First-principles data

Within r2SCAN meta-GGA, an O atom (neighbours Ga at 1.86 Å (which has 5 O), Ga at 1.86 Å (3 O), Ga at 2.16 Å (5 O); 3.13 Å from the defect) at an O vacancy (charge 0; the missing O was bonded to 1 In and 2 Ga; nearest metals Ga at 1.4 Å, Ga at 1.5 Å, In at 2.3 Å, In at 3.3 Å and In at 3.7 Å) in a-InGaZnO4 (cooling rate 270 K/ps) (remark: such values missed their lab check; a learned potential made the glass; includes a lasting rearrangement of the glass) is found to have an electric quadrupole coupling constant C_Q of the O-17 nucleus of 5.96 MHz and an electric-field-gradient (EFG) asymmetry η of 0.57.